First-principles data

Crystal & Symmetry & System & Theory & Remark & Lowest principal value of the elastic dipole (positive if it expands the crystal) (charge -2, Fermi level at the valence band top) [eV] & Middle principal value of the elastic dipole (positive if it expands the crystal) (charge -2, Fermi level at the valence band top) [eV] & Highest principal value of the elastic dipole (positive if it expands the crystal) (charge -2, Fermi level at the valence band top) [eV] \\
\hline
HfO2 & Pca21 & Sr on Hf's site next to Sr on Hf's site, in its lowest form at each charge & DD-r2SCAN & not checked against measurements & 31.1 & 44.2 & 54.7 \\